Computed values

[HSE06 hybrid DFT] wolframite NbInO₄, +2% (001) biaxial strain: largest O–ligand distance in the first coordination shell = 2.170 Å, ε_⊥ (normal to the (001) plane) = -1.779 %
[DFT-LDA] PdN₂F₁₄ in I4/m, No. 87: computed E_g^dir = 2.384 eV